r²SCAN run on excess Rh atom in non-crystalline Na2Si2O5, defect charge +1, E_F at mid-gap, mean over cells (lowest-energy site in each) (remark: not checked against measurements; a learned potential made the glass) finished: solution energy (against bulk Rh) = 2.34 eV, solution energy (against a free Rh atom) = -3.06 eV
RPBE on r2SCAN geometries run on Mo3Si in Pm-3n, Li on Si's site (remark: not checked against measurements) finished: solution energy (against bulk Li and bulk Si) = 1.96 eV